1. GaAlO3 (space group Pmn21), (100)-oriented surface, 7.7 Å thick layer: PBE (remark: doubtful: it includes the strain energy of another functional's geometry) surface energy γ 1.14 J m⁻²